crystal	space group	system	theory	remark	bulk modulus B [GPa]
tetragonal Ti$_2$MnIn	P4/mmm, No. 123	-	MACE-MPA-0 (machine-learned potential)	doubtful: it relaxed to a cell whose proportions differ from the given one's by over 8%	102
hexagonal YZn$_2$Al	P6$_3$/mmc, No. 194	with the lattice vectors of YPd$_2$Al	HSE	-	80
In6GaAs2Sb5	R3m	-	MACE-MPA-0 (machine-learned potential)	-	43
trigonal In$_3$AlNAs$_3$	P3m1, No. 156	-	MACE-MPA-0 (machine-learned potential)	-	67
tetragonal HfTiPd$_2$Ge$_4$	P4mm, No. 99	-	GGA-PBEsol	-	135
TaNbRu2Ni4	Pmm2	-	MACE-MPA-0 (machine-learned potential)	-	240
rhombohedral RbCd$_4$P$_2$As	R$\bar{3}$m, No. 166	-	PET-OMat-S (machine-learned potential)	-	36
monoclinic Ir$_3$PtPd$_3$Al	C2/c, No. 15	-	r²SCAN	-	258
monoclinic Pt$_2$GaSi	P2$_1$/m, No. 11	-	MACE-MPA-0 (machine-learned potential)	-	148
orthorhombic Nb$_2$WReSe$_8$	Pmm2, No. 25	-	r2SCAN+rVV10	-	48
Sc4IrCo	P4/mmm	-	MACE-MPA-0 (machine-learned potential)	-	69
orthorhombic Al$_2$STe$_2$	Imm2, No. 44	-	GGA-PBEsol	-	25
monoclinic HfZrSiGe	P2$_1$/m, No. 11	-	PET-OMat-S (machine-learned potential)	-	130
rhombohedral Sc$_2$NbMo$_3$	R$\bar{3}$m, No. 166	-	PET-MAD-S 1.6 (machine-learned potential)	-	142
trigonal VMo$_2$Si$_3$C$_6$	P3m1, No. 156	-	PET-OMat-S (machine-learned potential)	-	200
monoclinic Al$_5$P$_2$As$_2$Sb	C2, No. 5	-	MACE-MPA-0 (machine-learned potential)	-	81
orthorhombic Mn$_2$HgS$_2$Te	Imm2, No. 44	-	MACE-MPA-0 (machine-learned potential)	not the ground state	38
tetragonal LuFeSi	I4/mmm, No. 139	-	r²SCAN	doubtful: it relaxed to a cell whose proportions differ from the given one's by over 8%	110
Pb4SSe3	R-3m	-	PET-MAD-S 1.6 (machine-learned potential)	-	49
monoclinic C$_6$H$_{21}$GaN$_3$P	Cc, No. 9	-	PET-OMAD-S+D3(BJ) (machine-learned potential)	-	7
Cs2CeBr6	P-3m1	-	PET-OMat-S (machine-learned potential)	-	7
Sr2PtO4	Cmmm	-	MACE-MPA-0 (machine-learned potential)	-	83
rhombohedral NiSnCl$_6$	R$\bar{3}$, No. 148	-	SevenNet-0 (machine-learned potential)	-	20
monoclinic Ni$_5$InCu$_4$Bi$_2$	Cm, No. 8	-	MACE-MPA-0 (machine-learned potential)	-	110